Simulation summary

K2Pt3SnSe6 (No. 164) was studied in r2SCAN+rVV10, where its density ρ equals 6.60 g/cm3, its formation energy ΔEcp relative to the most competing phases equals 4 meV per atom and its E_coh equals 4.08 eV per atom.
Hf2WO6 (No. 12) was studied in r2SCAN+U+rVV10, where its density ρ equals 9.88 g/cm3 and its formation energy ΔEcp relative to the most competing phases equals 195 meV per atom.
Within DFT (r2SCAN), Dy3Ni3Cu (No. 63) is found to have a density ρ of 9.55 g/cm3, a formation energy ΔEcp relative to the most competing phases of 2 meV per atom and a N(EF) of 0.61 per eV per atom.
Sr2PbO4 (Pbam) was studied in r2SCAN+rVV10, where its density ρ equals 6.84 g/cm3, its formation energy ΔEcp relative to the most competing phases equals -39 meV per atom and its E_coh equals 4.96 eV per atom.
Within rev-vdW-DF2, PbSi23Se48 (C2) is found to have a density ρ of 3.83 g/cm3 and a formation energy ΔEcp relative to the most competing phases of 40 meV per atom.
Within DFT (r2SCAN), Pb4ZnTiNb2O12 (No. 28) (no spin) is found to have a density ρ of 8.07 g/cm3 and an E_coh of 5.41 eV per atom.
Within r2SCAN+rVV10, BaGeSi3O9 (P-6c2) is found to have a density ρ of 4.06 g/cm3, a formation energy ΔEcp relative to the most competing phases of -20 meV per atom and an E_coh of 6.23 eV per atom.
Ga7Al8PbSb16 (No. 1) was studied in HSEsol, where its density ρ equals 5.10 g/cm3 and its formation energy ΔEcp relative to the most competing phases equals 36 meV per atom.
Within r2SCAN+D4, BiSb3Te6 (No. 160) is found to have a density ρ of 6.60 g/cm3 and a formation energy ΔEcp relative to the most competing phases of -2 meV per atom.
ZnBe31O32 (No. 42) was studied in DFT (r2SCAN), where its density ρ equals 3.06 g/cm3, its formation energy ΔEcp relative to the most competing phases equals 31 meV per atom and its E_coh equals 6.19 eV per atom.
Within DFT (r2SCAN), MgGeTeO6 (No. 102) is found to have a density ρ of 5.77 g/cm3, a formation energy ΔEcp relative to the most competing phases of 5 meV per atom and an E_coh of 4.55 eV per atom.
Within DFT (r2SCAN), Mg15BeNb32O96 (No. 5) is found to have a density ρ of 4.97 g/cm3, a formation energy ΔEcp relative to the most competing phases of 9 meV per atom and an E_coh of 6.51 eV per atom.
ordered Ga0.5Al0.5Sb (No. 115) was studied in DFT (r2SCAN), where its density ρ equals 4.84 g/cm3, its formation energy ΔEcp relative to the most competing phases equals 3 meV per atom and its E_coh equals 3.13 eV per atom.
Within DFT (r2SCAN), Sc2NiGe (P21/m) is found to have a density ρ of 5.15 g/cm3, a formation energy ΔEcp relative to the most competing phases of 32 meV per atom, an E_coh of 4.89 eV per atom and a N(EF) of 0.17 per eV per atom.
PdCd4 (No. 229) was studied in DFT (r2SCAN), where its density ρ equals 7.70 g/cm3, its formation energy ΔEcp relative to the most competing phases equals 54 meV per atom, its E_coh equals 1.86 eV per atom and its N(EF) equals 0.23 per eV per atom.
BTe (P63/mmc) was studied in r2SCAN+rVV10, where its density ρ equals 5.53 g/cm3, its formation energy ΔEcp relative to the most competing phases equals 162 meV per atom and its E_coh equals 4.24 eV per atom.